First-principles data

cesium rubidium sodium iodide (CsRbNa2I4) (P2/m); r2SCAN+rVV10; energy offset between the first and second valence bands: 0.00 eV
Sr2CmO4 (Pbam); DFT (r2SCAN); electron density-of-states effective mass: 4.5 m_e; conduction-band effective DOS at 300 K: 2.4e+20 cm⁻³; ΔE to next CB (same spin): 0.13 eV; hole effective mass: 3.5 m_e; hole density-of-states effective mass: 7.0 m_e; effective density of states in the valence band at 300 K: 4.7e+20 cm⁻³
Hf-Co-Ga compound HfCo4Ga (F-43m); DFT (r2SCAN); plasma frequency: 3.47 eV; vF,rms: 1.97 ×10⁵ m/s; ρ0 × λ: 8.62 ×10⁻¹⁶ Ω m²; spin polarization of the current: -5 %
C10H22MgO2 (C2/c); r2SCAN+rVV10; E_f: -0.21 eV atom⁻¹
La-Sc-Pt-Al compound La2ScPt3Al4 (P-4m2); DFT (r2SCAN); mean Bader atomic volume of lanthanum: 22.1 Å^3; mean Bader atomic volume of scandium: 12.8 Å^3; mean Bader atomic volume of platinum: 34.2 Å^3; mean Bader atomic volume of aluminum: 11.6 Å^3
Mg-Ag-Sn compound MgAg3Sn (Cmcm); DFT (r2SCAN); electronic density of states N(EF) with SO coupling: 0.27 per eV per atom
HfTiMn2 (P4/mmm); DFT (r2SCAN); unscreened plasma energy of the conduction electrons: 5.69 eV; lowest unscreened intraband plasma energy over electric-field directions: 5.52 eV; position of the lowest plasmon resonance: 17.20 eV; solar absorptance αs (opaque): 43 %; luminous transmittance T_lum for a 10 nm thin film: 38 %; width of the photon-energy range with hyperbolic dispersion: 0.00 eV
La-Ag-Zn compound La2Ag2Zn15 (R-3m); DFT (r2SCAN); imaginary dielectric function ε2 (interband only) at 3 eV: 11; imaginary dielectric function ε2 (interband only) at 5 eV: 6.1
V2TeSe3 (P-6m2); r2SCAN+rVV10; net magnetization: 0.00 Bohr magnetons per atom
Pt-In-Bi compound PtInBi (F-43m); DFT (r2SCAN); nearest-neighbour Pt–Bi distance: 2.87 angstrom; nearest-neighbour Pt–In distance: 2.87 angstrom
lanthanum rhodium hydride (La2Rh2H5) (Imma); DFT (r2SCAN); H 1s orbital occupancy per atom: 1.1; mean energy of the filled hydrogen 1s states measured from the Fermi level: -6.36 eV
Ti-Fe-Ir compound Ti4FeIr (P4/mmm); DFT (r2SCAN); E_f: -0.42 eV atom⁻¹